DFT results

clean Cu(111) vs. a-Si<sub>3</sub>N<sub>4</sub> bearing 4.3 NH<sub>2</sub>/nm² and 4.3 NH/nm², initial uptake of tetrakis(tert-butoxo)hafnium after the inhibitor 3-hexyne (100 Pa; a full layer wherever it stays), precursor at 10 Pa by transition-state theory on rev-vdW-DF2//r2SCAN+rVV10 (no better than guessing on published processes) (remark: this method missed its lab check on sticking probabilities; first steps on ideal surfaces, not a film's selectivity; one patch of a glass that a learned potential made; the slab has a lower form; this approach missed its lab check on selectivity; uptake on Cu(111) is rough) → log10 of the uptake selectivity for Cu(111) over Si<sub>3</sub>N<sub>4</sub> (ratio of rates) at 150 °C -2.0, log10 of the uptake selectivity for Cu(111) over Si<sub>3</sub>N<sub>4</sub> (ratio of rates) at 250 °C -20.5